Calculations on tetragonal magnesium zinc telluride MgZnTe2 (No. 122) (+1% biaxial strain in the (110) plane, other dimensions held) with DFT-PBEsol yield a lowest optical phonon at the zone centre (negative if imaginary) of 52.98 cm⁻¹. Calculations on tetragonal intermetallic PdNi4 (No. 87) with DFT-PBEsol yield a density of states within about 0.4 eV of the Fermi level of 1.476 states/eV per atom, a spin polarisation near the Fermi level of -66.65 %, a highest zone-centre vibration of the computed cell of 278.6 cm⁻¹ and a largest spin moment on one atom of 0.704 μB. Calculations on zinc-blende cadmium selenide (No. 216) with DFT (LDA) yield a bulk modulus of 58 GPa. Experimentally, CdSe (wurtzite, P63mc) has a bulk modulus of 53.7 GPa. With DFT-PBEsol, we obtain for trigonal BaZrSb2O8 (No. 164) a computed smallest direct gap of 2.629 eV. Calculations on cubic indium (No. 223) with mBEEF yield a density of states within about 0.2 eV of the Fermi level of 0.451 states/eV per atom. With DFT-HSE06, we obtain for monoclinic Zn2Y2Cu2As3P (No. 8) (+2% biaxial strain in the (001) plane) a volume of 19.7 Å³/atom. Calculations on orthorhombic Ba4SeSH4 (No. 65) with DFT-HSE06 yield a computed band gap of 3.12 eV. With rMS-RPBEl, we obtain for tetragonal intermetallic Ti4NiAl (No. 97) a formation energy of -0.18 eV/atom. With LAK, we obtain for Nb4AsP3 (Pmm2) (-4.5% biaxial strain in the (001) plane) a density of states within about 0.2 eV of the Fermi level of 0.151 states/eV per atom. With PET-MAD-S 1.6 (machine-learned potential), we obtain for HfWSn (I4/mmm) a lowest optical phonon at the zone centre (negative if imaginary) of -31.90 cm⁻¹. Calculations on cubic intermetallic Ti3Sn (No. 221) (-1.6% biaxial strain in the (001) plane) with PET-OMat-S (machine-learned potential) yield a lowest optical phonon at the zone centre (negative if imaginary) of 138.4 cm⁻¹. Calculations on SrSi2-type barium disilicide (-1% biaxial strain in the (111) plane) with DFT (LDA) yield an energy relative to the unstrained cell of 2.148 meV/atom and a mean in-plane stress, positive in tension of -1.460 GPa. With DFT-HSE06, we obtain for cubic cadmium sulfide (No. 216) (+1.5% uniaxial strain along [111], other dimensions held) a computed band gap of 2.07 eV. In the lab, unstrained CdS (cubic, F-43m) shows a band gap of 2.5 eV (direct). With rVV10, we obtain for triclinic ScBr2Cl (No. 1) (remark: doubtful) an electron effective mass of 2.66 m_e. Calculations on hexagonal yttrium tungsten boride YWB4 (No. 191) with DFT-r2SCAN yield a resistivity times mean free path, ρλ (along c) of 14.03 10⁻¹⁶ Ω m². Calculations on cubic intermetallic V2MoIr (No. 225) with PET-OMat-S (machine-learned potential) yield a volume of 14.1 Å³/atom. Calculations on MgLaCu2 (Fm-3m) with r2SCAN+SOC yield a computed band gap of 0.00 eV. Calculations on TiNb2C2 (Immm) with DFT-HSE06 yield a volume of 12.7 Å³/atom. Calculations on monoclinic Hg2Ge2P3As (No. 5) with DFT-HSE06 yield a volume of 23.1 Å³/atom. Calculations on rhombohedral Pb2GeSi2 (No. 166) (on the lattice of Sn2GeSi2) with TPSS (remark: doubtful: a control may not isolate what it is meant to, or may not be quite as described) yield a density of states within about 0.2 eV of the Fermi level of 0.265 states/eV per atom. With DFT-r2SCAN, we obtain for rhombohedral intermetallic La2PtAl3 (No. 166) (at 0.5 GPa) a volume of 21.0 Å³/atom. Calculations on cubic intermetallic MgPtCuIn (No. 216) with optPBE-vdW (remark: without LO-TO splitting) yield a highest zone-center phonon of 237 cm-1. Calculations on hexagonal intermetallic CaScGa (No. 194) with DFT-PBEsol yield a lowest optical phonon at the zone centre (negative if imaginary) of 51.10 cm⁻¹. Calculations on rhombohedral tantalum zinc carbide Ta2ZnC (No. 166) with DFT-HSE06 yield a lowest optical phonon at the zone centre (negative if imaginary) of 114.8 cm⁻¹.